Task: estimate the r²SCAN result for Cl diffusion along the symmetrical [11̄0] tilt boundary (Σ = 3, (112) boundary plane) in body-centred cubic W (remark: this method missed its lab check; may depend on the cell's width).
Answer: migration barrier of the pair of substitutional Cl and a vacancy on W sites (along [1-10]) 3.07 eV